crystal; case; theory; remark; log10(k_f/s⁻¹) at 300 °C starting from the adsorbed pre-reaction complex; log10(k_f/s⁻¹) at 400 °C starting from the adsorbed pre-reaction complex
α-cristobalite SiO2(101) slab with 4.9 single Si–OH groups per square nanometer of surface; "reaction O-SiI3* + H2O → O-SiI2(OH)* + HI (co-reactant's ligand exchange; following O-H* + SiI4 → O-SiI3* + HI; the grafted Si is bonded to one O of the surface), lateral cell size 1.63 nm²"; transition-state theory on HSE06-D3(BJ)//r2SCAN+rVV10; r2SCAN+rVV10 missed its lab check on barriers; 4.2; 5.2